First-principles data

According to hybrid DFT (HSE06), Mg6FeO8 (space group Fm-3m) has a maximum magnitude of the atomic-sphere moment μ(Fe) of 1.90 Bohr magnetons.
At the hybrid DFT (HSE06) level, C4H6MnO6 (space group P212121) shows a maximum magnitude of the atomic-sphere moment μ(Mn) of 4.24 Bohr magnetons.
At the hybrid DFT (HSE06) level, V3OF11 (space group P1) shows a maximum magnitude of the atomic-sphere moment μ(V) of 0.74 Bohr magnetons.
According to hybrid DFT (HSE06), Ag2PbNiCl8 (space group P2/m) has a maximum magnitude of the atomic-sphere moment μ(Ni) of 1.67 Bohr magnetons, a maximum magnitude of the atomic-sphere moment μ(Ag) of 0.25 Bohr magnetons and a maximum magnitude of the atomic-sphere moment μ(Cl) of 0.16 Bohr magnetons.